First-principles data

| compound | space group | system | functional | result |
|---|---|---|---|---|
| TiNbSi2 | No. 71 | (100) slab, 7.1 Å slab | PET-MAD-S 1.6 (machine-learned potential) | surface energy per unit area 1.9 J m⁻² |
| Na3BN2 | No. 14 | Hg_B defect, 1 in every 4 substituted | MS2 | total magnetic moment per cell 1.001 Bohr magnetons; maximum spin magnetic moment on a single atom 0.369 Bohr magnetons |